Calculated properties

an adsorbed Zn monomer on the clean (0001) surface of beta-Si$_3$N$_4$ (not reacted with the substrate) was studied in rev-vdW-DF2 (remark: the same calculation in r2SCAN+rVV10 missed its lab check; the intact adatom is only metastable; the surface is metastable, as it has a lower form), where its binding energy against the free atom (positive if bound) equals 1.40 eV.

Within BEEF-vdW on rev-vdW-DF2 geometries, an ordered monolayer of the alcohol C12H26O (R-OH → RO* + H*, R = dodecyl, H* on a surface anion) on bare RuO2(110) (2.55 molecules per nm², 1 per cell) (remark: not checked against measurements; r2SCAN+rVV10's magnetism here may be an artefact) is found to have a work function of the uncoated surface of 5.78 eV.

an extra Ag atom in organosilicate glass (SiCOH) with two methyl groups to three Si (mean over cells' lowest sites) was studied in HSE06 on r2SCAN geometries (remark: not checked against measurements; the glass is a bond-switching model; this method may prefer other sites; inside a band), where its transition level above valence band (+2/+1) equals -0.47 eV.

Within r2SCAN-D4//ωB97X-D3(BJ), an intermediate of the gas-phase ligand exchange Hf(N(CH3)2)4 + AlI3 → Hf(N(CH3)2)3I + Al(N(CH3)2)I2 (singlet spin state, has both the bonds the reaction breaks and those it forms, lies off the path) (remark: not checked against measurements) is found to have an enthalpy at 298 K relative to the separated reactants of -182.9 kJ/mol.

the addition reaction RuOF$_4$ + H$_2$S → Ru(OH)(SH)F$_4$ in the gas phase was studied in ωB97M-V//ωB97X-D3(BJ) (remark: spin-contaminated), where its Eckart tunneling factor at the highest transition state (100 °C, triplet path) equals 11, its Eckart tunneling factor at the highest transition state (200 °C, triplet path) equals 3.6, its Eckart tunneling factor at the highest transition state (300 °C, triplet path) equals 2.3 and its Eckart tunneling factor at the highest transition state (400 °C, triplet path) equals 1.8.

The O–Ge complex (O$_{\mathrm{i}}$–Ge$_{\mathrm{La}}$) in hexagonal La$_2$O$_3$ (charge state 0, total spin 1/2, approximate point group C1) was studied in DD-PBE0 on HSE06 geometries (remark: this charge is never the stable one), where its net spin on all the Ge atoms equals 0.00 electrons, its net spin on all the La atoms equals 0.00 electrons and its net spin on all the O atoms equals 1.00 electrons.

Within PBE0-D3(BJ)//ωB97X-D3(BJ), gaseous Cu(MeCp)2 (name: bis(methylcyclopentadienyl)copper) (remark: not checked against measurements) is found to have a vertical ionization energy of 6.84 eV, a vertical electron affinity of 1.45 eV and an adiabatic electron affinity of 1.89 eV.

Within optB88-vdW//rev-vdW-DF2, AlH(CH$_3$)$_2$* → Al(CH$_3$)$_2$* + H* on Br-precovered Al/Sc-terminated Al$_3$Sc(111) (8.6 Br/nm²) (1.16 nm² of surface per periodic cell) (remark: the same calculation in rev-vdW-DF2 missed its lab check on clean surfaces' barriers; the layer rearranges into a higher form than its reference, and a lower one may exist; an adsorbed state may be short-lived; the saddle has no imaginary mode on a rigid slab) is found to have a reverse activation barrier from the separately adsorbed products of 0.68 eV.

The band of the rock of CH3 bonded to N (mixed with the bend of OH bonded to two Al; the 2nd highest in wavenumber of 3 such; 2 modes per cell) at the reacting site before the step O-H* + O-SiMe2(NMe2)* → (O)2SiMe2* + HNMe2 (earlier: SiMe2(NMe2)2 binds at O-H and loses NMe2 as HNMe2) on α-Al$_2$O$_3$(0001) (hydroxylated, bridging OH: 15.3 nm⁻²) (cell covering 1.4 square nanometres) was studied in PBEsol (remark: such values missed their lab check in r2SCAN+rVV10), where its harmonic wavenumber (intensity-weighted mean) equals 1154 cm-1.

N migration by the vacancy mechanism in cubic Y2O3 [Ia-3] (path: the lowest for long-range travel, on O's site, paired with a vacancy of O, charge -1) was studied in HSE06 (remark: a rival form or path lies close; not checked against measurements), where its migration volume (positive if pressure raises the barrier) equals 1.7 Å³, its slope of the migration barrier with tensile biaxial strain in the (001) plane (minimum over orientations) equals -47 meV/%, its slope of the migration barrier with tensile biaxial strain in the (001) plane (maximum over orientations) equals 30 meV/%, its slope of the migration barrier with tensile strain under uniaxial stress along [110] (minimum over orientations) equals -47 meV/% and its slope of the migration barrier with tensile strain under uniaxial stress along [110] (maximum over orientations) equals 30 meV/%.

Ru(hfac)2(CO)2 adsorbed on Ru(0001) precovered with 0.6 hfac per nm² (1.59 nm² cell, hfac: hexafluoroacetylacetonate) was studied in rev-vdW-DF2 (remark: an adsorbed state may be short-lived), where its longest C-F bond length within the adsorbate equals 1.39 Å.

Within r2SCAN+rVV10//rev-vdW-DF2, Ir(CH$_2$CHCH$_2$)(CO)$_3$(ads) → Ir(CH$_2$CCH$_2$)(CO)$_3$(ads) + H(ads) on Ir(211) at a NH precoverage of 7.7 nm⁻² (1.82 nm² of surface per periodic cell) (remark: the same calculation in rev-vdW-DF2 missed its lab check on clean surfaces' barriers; the barrier may be far too high, as the path may not begin at the reactant's lowest pose) is found to have an energy of the transition state relative to the gas-phase reactant of -3.26 eV and an energy of the transition state less that on the clean surface, both relative to the gas of 1.44 eV.

Within r2SCAN+rVV10, a slab of Pca2_1 Hf$_{0.5}$Zr$_{0.5}$O$_2$(111) in contact on both sides with the (111) surface of short-circuited iridium electrodes (6 cation planes thick, ordered alloy, fcc Ir strained to fit the film, abrupt single-domain model, polarization counted from cubic fluorite, with 1/2 O added and 1/2 H added for each outermost cation at its top interface, polarized away from the top interface, at the interface that the polarization points away from) (remark: not checked against measurements) is found to have an areal density of O-H bonds of 4.4 per nm², a shortest length of O-H bonds of 1.01 Å and a mean length of O-H bonds of 1.02 Å.

the nitrogen vacancy with added hydrogen near the interface of pseudomorphic Al$_{0.25}$Ga$_{0.75}$N on GaN(0001) (1.0 Å into the Al0.25Ga0.75N from interface 1, the Ga face, (0001), of GaN against Al0.25Ga0.75N) was studied in HSE06 (remark: one site in one model; the passivant doesn't stay bonded at the defect; its depth differs with its charge; this method missed its lab check), where its isotropic Ga-69 hyperfine coupling of the atom with the most spin (charge state +3) equals 123.6 MHz.

The reaction B-O + HCl → B-Cl + H-O of one molecule with one B-O bond in borosilicate glass with four B to 15 Si (modelled as Si30B8O72) (at one 1.36 Å bond picked for a low transition state, with the attacked B bonded to 3 O, and the leaving O to 1 B and 1 Si at an angle of 138° to the bond) was studied in r2SCAN on r2SCAN+rVV10 geometries (remark: not checked against measurements; the glass is a bond-switching model), where its energy of the molecule beside the bond before it reacts (relative to the free gas and the empty glass) equals -0.20 eV.

Within ωB97M-V//ωB97X-D3(BJ), gaseous Mo(OOH)Cl3 (remark: the singlet is spin-contaminated, so the true gap may be twice this) is found to have an energy of the singlet relative to the triplet of 33.6 kJ/mol.

the reaction Mo((CH3)3CN)2Cl2* → Mo((CH3)3CN)Cl2* + (CH3)3CN* on Mo(110) precovered with 5.7 CH3 per nm² (1.75 nm² of surface per periodic cell) was studied in RPBE//rev-vdW-DF2 (remark: a ligand has nearly left the adsorbed molecule; the barrier may be too high, as the path starts above the reactants' lowest state; the reactant is unbound in this method, so this means little), where its activation barrier from the adsorbed reactant equals 1.52 eV.

Within rev-vdW-DF2, Sn_3 on fully CH$_3$-terminated Si(111) (one CH$_3$ on each top Si atom) (lowest-energy isomer identified, without surface reaction) (remark: the same calculation in r2SCAN+rVV10 missed its lab check; may include a change of the surface itself) is found to have a binding energy per atom against isolated adatoms (positive if bound) of 1.62 eV and an energy to detach one atom as an isolated adatom of 2.68 eV.

thermal ALD of Ni2Si on Ni-terminated δ-Ni2Si(100) (axes b < a < c) from Ni(EtCp)2, then SiH2I2 (doses: 10 Pa for 2 s then 100 Pa for 10 s, with 5 s purges) was studied in a mean-field microkinetic model on rev-vdW-DF2 (worse than guessing on published processes) (remark: this model missed its lab check; growth from the precursor alone may be false; the model has no sink for the precursor's carbon, so any that stays limits growth; some by-products' volatility is assumed; saturation is unsure, as dense layers rebuild the surface; by-products leave only because the model's crowding weakens their binding; unlimited, CVD-like growth from an endless supply of gas, off the film's composition, with solid C favoured; not yet steady), where its net Ni growth per cycle (300 °C) equals 0.41 atoms/nm², its net Si growth per cycle (300 °C) equals 0.83 atoms/nm², its net Ni growth per cycle (400 °C) equals 1.8 atoms/nm² and its net Si growth per cycle (400 °C) equals 3.5 atoms/nm².

Within LAK on r2SCAN geometries, a Ga atom (bonded to 4 O at 1.82 to 1.90 Å) in amorphous In-Ga oxide (In:Ga = 1:5) (defect-free, quenched sample 3) (remark: such values missed their lab check; a learned potential made the glass) is found to have a quadrupole coupling C_Q of ⁷¹Ga of 10.8 MHz.

the decomposition of adsorbed Rh(Me-amd)(CO)$_2$ into Rh(CH$_3$NC(CH$_3$)NCH$_2$)(CO)$_2$* plus H* on rhodium ((111) facet) preloaded with 11.4 Al per square nanometre (1.57 nm² cell, Me-amd: N,N'-dimethylacetamidinate) was studied in r2SCAN+rVV10//rev-vdW-DF2 (remark: the same calculation in rev-vdW-DF2 missed its lab check on clean surfaces' barriers; the surface itself rearranges; the layer rearranges into a higher form than its reference, and a lower one may exist; an adsorbed state may be short-lived; it may split as it lands; the layer has a lower arrangement that the search missed; the search may have missed a lower arrangement of the layer; the slab's lower magnetic state isn't used), where its activation barrier from the adsorbed reactant equals 1.04 eV.

OH adsorbed on hydroxylated monoclinic ZrO2(001), with 7.5 bridging OH per nm² (molecular adsorbate, areal density 0.93 nm⁻²) was studied in HSE06-D3//r2SCAN+rVV10 (remark: not checked against measurements), where its adsorption energy (negative if bound) equals -1.16 eV.

Within LAK on r2SCAN geometries, an In atom (bonded to 6 O at 2.05 to 2.35 Å) in amorphous oxide of In and Ga in the atomic ratio 1:1 (pristine structure from quench run 6) (remark: such values missed their lab check, which had only other elements; a learned potential made the glass) is found to have a quadrupole coupling C_Q of ¹¹⁵In of 280 MHz.

Ta on Hf's site next to interstitial H in HfZrO4 [Pc] (polar orthorhombic phase, Hf and Zr in alternate (001) planes, charge -1, spin 1/2, about C1 symmetry, nucleus: H with 1 Ta at 1.82 Å, 1 Zr at 2.02 Å and 1 Hf at 2.44 Å, part of the defect, 1.82 Å from the atom with the most spin) was studied in DD-PBE0 on HSE06 geometries, where its isotropic ¹H hyperfine coupling a equals -23.8 MHz, its axial ¹H hyperfine coupling b (A∥ = a + 2b) equals 7.60 MHz and its net spin on the atom (in its Voronoi cell) equals 0.048 electrons.